DFT results

With DFT (LDA), we obtain for yttrium cobalt iridium telluride (Y₇CoIrTe₂) [Cm] (remark: doubtful: it includes the strain energy of another functional's geometry) an excess enthalpy over a mechanical mixture of Imm2 Y$_{7}$Co$_{2}$Te$_{2}$ and Imm2 Y$_{7}$Ir$_{2}$Te$_{2}$ of 2.437 meV atom⁻¹.

Calculations on a Fe substitutional on Co ($\mathrm{Fe_{Co}}$) in NbIrCo$_{2}$ [P4/mmm, #123] (1/16 substitution) with DFT-PBEsol yield a cell length a of 3.724 Å, a c-axis lattice parameter of 3.657 Å, a mean distance between the dopant and its 12 nearest neighbours of 2.617 Å and a ΔV/V (per-atom volumes) of 0.082 %.

With DFT (LDA), we obtain for a Si substitutional on In ($\mathrm{Si_{In}}$) (site 1 of 2) in Cu$_{2}$ZnIn$_{2}$S$_{5}$ [P1, #1] (1/8 substitution) (remark: doubtful: it includes the strain energy of another functional's geometry) an energy of substitution of 1.0 eV.

With DFT-PBEsol, we obtain for Hf$_{2}$Co$_{3}$Si$_{4}$(001) surface [P2$_{1}$/c, #14] (4.8 Å thick film) an electronic DOS in a window of about ±0.2 eV centered on the Fermi energy of 0.774 states/eV per atom.

With DFT-PBEsol, we obtain for a neutral O interstitial ($\mathrm{O_{i}}$) in In$_{6}$NP$_{5}$ [P3m1, #156] (36-atom supercell, referenced to the pure elements) a formation energy E$_{f}$ of -1.2 eV.

With DFT-HSE06, we obtain for Cs$_{3}$OsO$_{4}$ [I4/mmm, #139] a largest on-site spin moment of 0.603 Bohr magnetons.

With DFT (LDA), we obtain for ZrTi$_{2}$In$_{5}$(100) surface [I4/mmm, #139] (10.6 Å thick film) an electronic DOS in a window of about ±0.2 eV centered on the Fermi energy of 0.861 states/eV per atom.

Calculations on a film with its surfaces parallel to the (110) planes of Hf$_{3}$SiN (around 10 Å in thickness, indices relative to the ordered structure's axes, outermost Hf exchanged for Ti) with DFT-PBEsol yield a magnetic moment per atom of 0.0 Bohr magnetons per atom.

Calculations on Nb$_{2}$WMo$_{4}$ [Fmm2, #42] with DFT-r2SCAN yield a cell length a of 3.186 Å, a b-axis length of 4.521 Å, a c-axis lattice parameter of 31.60 Å, a density of 11.00 g/cc, an average nearest-neighbor distance of 2.734 Å and a smallest interatomic separation of 2.705 Å.

Calculations on LaRhPdIn$_{2}$ [P4/nmm, #129] with DFT-r2SCAN yield a calculated energy gap of 0.0 eV.

Calculations on the (001) surface of Sb5Se8 [F-43m] (5.8 Å film) with TM yield an E$_{vac}$ − E$_{F}$ of 4.7 eV.

With PET-OMAD-S+D3(BJ) (machine-learned potential), we obtain for BeZn$_{2}$S$_{3}$(010) surface [Imm2, #44] (11.0 Å thick film) a γ$_{surf}$ of 0.9 J/m^2.

With DFT-r2SCAN, we obtain for ordered Hg$_{0.75}$Zn$_{0.25}$Se(100) surface [I$\bar{4}$2m, #121] (12.0 Å thick film) an ionization potential of 6.2 eV.

With DFT (LDA), we obtain for ordered W$_{0.75}$Mo$_{0.25}$SeTe [Pm, #6] an E$_{f}$ of -0.3 eV per atom.

With DFT-r2SCAN, we obtain for the (001) surface of Li2GeF6 [P42/mnm] (8.8 Å film) a calculated energy gap of 7.4 eV.

With MACE-MPA-0 (machine-learned potential), we obtain for a Cd substitutional on Pd ($\mathrm{Cd_{Pd}}$) (next to 2 Mg, 4 Mn and 6 Pd) in MgMn$_{2}$Pd$_{5}$ [C2/m, #12] (1/20 substitution) an energy of substitution of 0.4 eV.

Calculations on Sn$_{3}$Bi$_{12}$S$_{19}$Cl$_{2}$ [Cm, #8] (middle one of the dopant pairs) with MACE-MPA-0 (machine-learned potential) (remark: doubtful: it includes the strain energy of another functional's geometry) yield a defect–defect interaction energy (negative if attractive) of 0.430 eV.

Calculations on a Cr substitutional on Nb ($\mathrm{Cr_{Nb}}$) in NbS [P3m1, #156] (1/18 substitution) with DFT-PBEsol yield an electronic DOS in a window of about ±0.4 eV centered on the Fermi energy of 0.575 states/eV per atom, a DOS spin polarization near E$_{F}$ of 0.97 %, a net spin magnetic moment per cell of 2.67 Bohr magnetons and a largest on-site spin moment of 2.604 Bohr magnetons.

Calculations on La$_{3}$CoBi(100) surface [I4/mcm, #140] (11.2 Å thick film) with DFT-r2SCAN yield an average nearest-neighbor distance of 2.712 Å, an extent of the slab's atomic coordinates along the surface normal of 10.42 Å and a smallest interatomic separation of 2.276 Å.

Calculations on MnCo3 [R-3m] with MACE-MPA-0 (machine-learned potential) yield a compression modulus of 124 GPa.

With MACE-MPA-0 (machine-learned potential), we obtain for CsNa$_{2}$TaS$_{4}$ [I$\bar{4}$2m, #121] a volume of 31 Å³ per atom.

Calculations on ordered AgAl$_{0.25}$Ga$_{0.75}$S$_{2}$ [C2, #5] with PET-OMAD-S (machine-learned potential) yield a volume of 21 Å³ per atom.

With DFT (LDA), we obtain for Mg$_{2}$NiAg [P4/mmm, #123] an electronic DOS in a window of about ±0.4 eV centered on the Fermi energy of 0.414 states/eV per atom.

With DFT-r2SCAN, we obtain for Ba$_{2}$RuO$_{2}$Se$_{2}$(010) surface [C2/m, #12] (4.0 Å thick film) an electron affinity (EA) of 3.1 eV.

With CHGNet 0.3.0 (machine-learned potential), we obtain for Fe$_{2}$Co$_{3}$Pt$_{4}$ [C2/m, #12] a volume of 13 Å³ per atom.

Calculations on HfPdNi [I4mm, #107] with DFT-PBEsol yield an E$_{f}$ of -0.6 eV per atom.

Calculations on a neutral Al vacancy (site 3 of 3) in TiRh4Al5 [P4/mmm] (40-atom cell, from the pure elements) with r2SCAN+SOC (remark: doubtful: it includes the strain energy of another functional's geometry) yield a formation energy E$_{f}$ of 2.9 eV.

With DFT-r2SCAN, we obtain for Y$_{4}$Ag(101) surface [I4/mmm, #139] (6.9 Å thick film) an E$_{vac}$ − E$_{F}$ of 2.8 eV.

Calculations on Pd$_{3}$Cu$_{7}$(100) surface [C2/m, #12] (19.3 Å thick film) with r2SCAN+SOC yield an E$_{vac}$ − E$_{F}$ of 4.4 eV.

With DFT-PBEsol, we obtain for Sm$_{2}$OS$_{2}$(010) surface [P2$_{1}$/c, #14] (3.5 Å thick film) an average nearest-neighbor distance of 2.364 Å, an extent of the slab's atomic coordinates along the surface normal of 3.162 Å and a smallest interatomic separation of 2.161 Å.

With DFT-r2SCAN, we obtain for La substituting for W in hexagonal WSi2 [P6222] (1 in 9) a cell length a of 4.719 Å, a c-axis lattice parameter of 6.634 Å, a mean distance between the dopant and its 10 nearest neighbours of 2.790 Å and a ΔV/V (per-atom volumes) of 6.302 %.

Calculations on CsRbO2Cl [Cm] with MACE-MPA-0 (machine-learned potential) yield an isotropic shear modulus μ (Hill approximation) of 6.75 GPa, a Hill Young's modulus E$_{H}$ of 17.67 GPa, a Poisson's ratio (Voigt–Reuss–Hill average) of 0.309, an isotropic aggregate V$_{P}$ of 2.831 km/s, a S-wave velocity of the polycrystalline material of 1.489 km/s and a Debye temperature derived from elastic moduli of 157.5 K.